DFT results

* ordered Ge0.5Si0.5O2 (P2_1/c, #14), (001) facet, t_film = 7.0 Å: PET-OMAD-S (machine-learned potential) surface formation energy 1.8 J/m²
* trigonal tellurium, (0001) facet, t_film = 6.0 Å: r²SCAN (remark: doubtful: it includes the strain energy of another functional's geometry) surface formation energy 0.1 J/m²
* Co2HfSi2 (I4/mmm, #139), (100) facet, t_film = 7.4 Å: r²SCAN surface formation energy 2.8 J/m²
* CdSn2Te3 (P-3m1, #164), (10-10) facet, t_film = 3.9 Å: WC surface formation energy 0.5 J/m²
* AgCuIn4 (I422), (100) surface, 13.5 Å film: GGA-PBEsol surface formation energy 0.7 J/m²
* bcc molybdenum, (110) facet, t_film = 20.1 Å: GGA-PBE surface formation energy 2.9 J/m² [experimental value: Mo (Im-3m): mean surface energy 2.6 J/m²]
* orthorhombic zinc germanium nitride, (100) facet, t_film = 5.5 Å: MACE-MPA-0+D3(BJ) (machine-learned potential) surface formation energy 1.8 J/m²
* LaRhGe3 (I4mm, #107), (100) facet, t_film = 6.6 Å: GGA-PBEsol surface formation energy 1.1 J/m²
* BaRu2P2 (I4/mmm, #139), (101) facet, t_film = 7.6 Å: GGA-PBEsol surface formation energy 1.6 J/m²
* GaAlP2 (R3m), (11-20) surface, 9.6 Å film: GGA-PBE (remark: doubtful: it includes the strain energy of another functional's geometry) surface formation energy 0.8 J/m²
* Cd3SeS2 (Cmc2_1, #36), (110) facet, t_film = 12.6 Å: r²SCAN surface formation energy 0.4 J/m²
* Na2PdC2 (P-3m1, #164), (11-20) facet, t_film = 8.9 Å: r2SCAN+rVV10 (remark: doubtful: it includes the strain energy of another functional's geometry) surface formation energy 0.6 J/m²